First-principles data

When trigonal WMoC (space group No. 164) is calculated with MS1, the energy of formation is 0.1 eV per atom. We ran HSE06 on rhombohedral Ga3AlB3N7 (space group No. 160) (at 8 GPa) and found that its theoretical smallest direct gap is 4.884 eV. We ran PET-OMat-S (machine-learned potential) on rhombohedral Sc2GeTe (space group No. 166) and found that its lowest optical phonon at the zone centre (negative if imaginary) is 116.5 cm⁻¹. When orthorhombic CsIn2 (space group No. 74) is calculated with HSE06, the volume is 37 Å³ per atom. When CuAgCoBr4 (space group I-4) (+1.5% uniaxial strain along [110]) is calculated with LDA+U, the largest spin moment on one atom is 2.625 μB. When trigonal La3As2P (space group No. 164) is calculated with MACE-MPA-0 (machine-learned potential) (remark: without LO-TO splitting), the top optical phonon is 232 cm⁻¹. When Si4GeSn3 (space group Pmm2) (+1.6% biaxial strain in the (010) plane) is calculated with MACE-MPA-0 (machine-learned potential), the lowest optical phonon at the zone centre (negative if imaginary) is 63.80 cm⁻¹. When rhombohedral ordered CdS0.4Se0.6 (space group No. 160) (+0.5% biaxial strain in the (0001) plane) is calculated with PBEsol, the energy relative to the unstrained cell is 0.376 meV/atom and the mean in-plane stress, positive in tension is 0.450 GPa. We ran HSE06 on tetragonal Cd4SSe2Te (space group No. 115) (at 6 GPa) and found that its theoretical smallest direct gap is 1.598 eV. We ran PET-MAD-S 1.6+D3(BJ) (machine-learned potential) on trigonal FrRbAg2Te2 (space group No. 164) (at 3 GPa) and found that its volume is 32 Å³ per atom. When monoclinic Ca4O3F2 (space group No. 12) is calculated with PET-OMAD-S (machine-learned potential), the shear modulus (Hill average) is 44.12 GPa, the Young's modulus (Hill average) is 112.0 GPa, the Poisson's ratio (Hill average) is 0.269, the longitudinal speed of sound in a polycrystal is 6.797 km/s, the transverse speed of sound in a polycrystal is 3.820 km/s and the elastic Debye temperature is 512.8 K. When monoclinic Sr2Mg3AsP7 (space group No. 8) is calculated with PET-OMAD-S (machine-learned potential), the energy of formation is -0.6 eV per atom. When trigonal ScInW2O8 (space group No. 164) is calculated with LDA (remark: doubtful: the result may owe much to the strain of another method's geometry), the theoretical smallest direct gap is 3.748 eV. When tetragonal NaMnSb (space group No. 129) is calculated with PBEsol+SOC, the largest spin moment on one atom is 4.018 μB and the largest orbital moment on one atom, in size is 0.039 μB. When it is measured, the ordered moment is 4.08 μB (PbFCl type, for Mn, extrapolated to 0 K). We ran MACE-MPA-0 (machine-learned potential) on trigonal zinc sulfide (space group No. 156) (+2% biaxial strain in the (11-20) plane) and found that its energy relative to the unstrained cell is 6.412 meV/atom and its mean in-plane stress, positive in tension is 2.521 GPa. We ran PET-OMat-S (machine-learned potential) on orthorhombic ordered Sn0.5Ge0.25Si0.25 (space group No. 25) and found that its shear modulus (Hill average) is 28.43 GPa, its Young's modulus (Hill average) is 71.25 GPa, its Poisson's ratio (Hill average) is 0.253, its Vickers hardness (empirical estimate) is 4.293 GPa, its longitudinal speed of sound in a polycrystal is 4.203 km/s and its transverse speed of sound in a polycrystal is 2.417 km/s.